Within B3LYP-D4/C-PCM with no outer waters, aqueous-phase [Ba(C<sub>6</sub>H<sub>5</sub>O<sub>7</sub>)(H<sub>2</sub>O)<sub>5</sub>]− (distorted dodecahedral, singlet, ligand bound by 1 alcohol OH and 2 carboxyl O, protonated at coordinated alcohol O; ligand, in any protonation state: citrate) is found to have a zero-point energy of 606.4 kJ mol⁻¹.